At the r²SCAN level, CaY3Mg4 intermetallic (space group No. 123) shows a net magnetization of 0.020 T and a spin polarization P at the Fermi energy of -3 %.